DFT results

Neutral V_{Y} (next to 6 Se) in Y2Tl2SSe3 (P3m1, No. 156) (32-atom supercell) was studied in MGGAC (remark: doubtful), where its total spin magnetic moment of the cell equals 0.142 Bohr magnetons and its maximum local spin moment equals 0.018 Bohr magnetons.
The (10-10) surface of Y3RuIn3Ge2 (P-62m) (18.8 Å film) was studied in PBEsol, where its vacuum work function equals 3.3 eV.
Within r2SCAN, the (11-20) surface of Sr3Ca5 (R-3m) (8.0 Å film) is found to have a surface energy of 0.5 J/m².
ZnInNO (100) (Pca21, No. 29) (thickness t = 5.9 Å) was studied in HSE06, where its calculated bandgap equals 1.7 eV.
Ta2NbW5 (P2/m, No. 10) was studied in PET-MAD-S 1.6 (machine-learned potential), where its formation energy per atom equals -0.1 eV per atom.
Sn_{Ga} (site 4 of 7) in Ga7P3As4 (Imm2, No. 44) (1-in-14 replacement) was studied in PBEsol, where its ΔE_sub equals 1.5 eV.
Within HLE17, neutral V_{Pt} in MgPt2Ga (P4/mmm, No. 123) (32-atom supercell) is found to have an average DOS within approximately ±0.4 eV of the Fermi level of 0.320 states/eV per atom.
Ra2Sr4NiPdO10 (C2/m, No. 12) was studied in PET-MAD-S 1.6 (machine-learned potential), where its volume per atom equals 15 Å³ per atom.